Computed values

crystal & case & method & remark & result \\
\hline
Mn_3/1T-SnS$_{2}$ (monolayer) & lowest form found, including any reaction with the surface & r²SCAN+rVV10 & it reacts with the surface, and a lower structure may well be missing & shortest Mn-Mn internuclear distance in the cluster 2.58 Å; d$_{min}$ to surface S 2.25 Å; net Bader charge of the cluster 2.98 e; sum of the Hirshfeld spin moments of the cluster atoms 4.5 μ_B; cluster–support adhesion energy, E$_{adh}$ (gas-phase cluster fixed in the adsorbed geometry as reference, positive for binding) 9.42 eV \\
3-atom Mn nucleus on H-terminated Si(111) (1 H per top Si) & lowest form found, including any reaction with the surface & r²SCAN+rVV10 & it reacts with the surface, and a lower structure may well be missing; its magnetic state differs between methods & shortest Mn-Mn internuclear distance in the cluster 2.51 Å; d$_{min}$ to surface H 1.76 Å; sum of the Hirshfeld spin moments of the cluster atoms 12.4 μ_B; cluster–support adhesion energy, E$_{adh}$ (gas-phase cluster fixed in the adsorbed geometry as reference, positive for binding) 4.25 eV \\